First-principles data

DFT-r2SCAN run on IrNiPtCu3 intermetallic (space group No. 156), 2/2 superlattice finished: net magnetic moment = 0.2 μB per atom
PET-OMAD-S (machine-learned potential) run on GaAlAsSb (space group No. 160) finished: formation energy = -0.2 eV per atom
DFT (LDA) run on NaAgCl2 (space group P4/mmm), 1 + 1 superlattice finished: hole mass (harmonic mean over directions) = 0.663 m_e
revTPSS run on MnNiSeTe (space group No. 156) (remark: doubtful) finished: net magnetic moment = 0.8 μB per atom